Within ωB97X-D3(BJ), the gas-phase formation of AlClF₂ and SiF(CH₃)₃ from AlF₃ and SiCl(CH₃)₃ via ligand exchange is found to have an Al–F bond distance (reacting bond, first reactant) of 1.64 angstrom, a Mayer bond order (MBO) of the reactive Al–F bond in the first reactant of 1.15, a Hirshfeld charge q_Al in reactant 1 of 0.86 e, a reacting Si-Cl bond distance in reactant 2 of 2.08 angstrom, a second-reactant Mayer bond order for the Si–Cl bond that undergoes reaction of 1.09 and a Hirshfeld atomic charge q(Si) in the second reactant of 0.39 e.